* oxygen vacancy in 2:1:2 amorphous In-Ga-Zn oxide (In:Ga:Zn cation ratio), Fermi level at the conduction band minimum, against ½O2: DFT-HSE06 (remark: a learned potential made the glass; not checked against measurements) sample-to-sample standard deviation of the sum of the lowest formation energy and the long-range migration barrier, charge state +2 0.14 eV
* interstitial H in amorphous In-Zn oxide (In:Zn = 1:5), Fermi level at the conduction band minimum, against ½H2: DFT-r2SCAN (remark: a learned potential made the glass; the activation energy is too high, to judge by measurements) sample-to-sample standard deviation of the sum of the lowest formation energy and the long-range migration barrier, charge state +1 0.08 eV